At the r²SCAN+rVV10 on rescaled r²SCAN geometries level, an interstitial H atom (H_i) in Nb4N3 (I4/mmm) (H2 partial pressure of 1 bar, provided no compound precipitates) (remark: not checked against measurements; beyond the dilute limit, so only a formal value) shows a log10 of the solubility in H atoms per host atom (100 °C) of 3.2, a log10 of the solubility in H atoms per host atom (400 °C) of -0.1 and a log10 of the solubility in H atoms per host atom (800 °C) of -1.5.